DFT results

Compound  Space group  Theory  DOS within ~0.4 eV of EF [states/eV per atom]
Ti9Al3C2N  No. 164  DFT-PBEsol  0.782
TaMo3Se7Te  No. 156  rev-vdW-DF2  0.260